Calculations on BO₄ScSr (Pnma) with r2SCAN yield a net magnetic moment of 0.00 μB per atom. With r²SCAN+rVV10, we obtain for the cesium magnesium tin telluride Cs₂MgSnTe₄ (I4̄2m) a net magnetic moment of 0.00 μB per atom. Calculations on intermetallic Gd₂Pd₄PtHg (Pmmm) with r2SCAN yield a net magnetic moment of 0.00 μB per atom. With r²SCAN+U, we obtain for the potassium nickel palladium fluoride K₂NiPdF₆ (P4/nbm) a net magnetic moment of 0.00 μB per atom.